Computed values

- clean platinum (111) versus OH-terminated amorphous SiO$_{2}$ (4.1 OH/nm²), initial uptake of tricarbonyl(trimethylenemethane)ruthenium after the inhibitor butanethiol (100 Pa; a full layer wherever it stays), at 10 Pa precursor: transition-state theory on optB88-vdW//r²SCAN+rVV10 (no better than guessing on published processes) (remark: r2SCAN+rVV10 missed its lab check on sticking probabilities; first steps on ideal surfaces, not a film's selectivity; one patch of a glass that a learned potential made; the limits are for a further step that takes 1 s or no time; the reference surface relaxed to a lower form; the slab has a lower form; this approach missed its lab check on selectivity; uptake on Pt(111) may be too low) lower bound on log10(r$_{uptake}$ on Pt(111) / r$_{uptake}$ on SiO$_{2}$) at 250 °C -29.8, lower bound on log10(r$_{uptake}$ on Pt(111) / r$_{uptake}$ on SiO$_{2}$) at 350 °C -25.1, upper estimate of log10 of the uptake rate on Pt(111) relative to SiO$_{2}$ at 250 °C -27.6, upper estimate of log10 of the uptake rate on Pt(111) relative to SiO$_{2}$ at 350 °C -21.1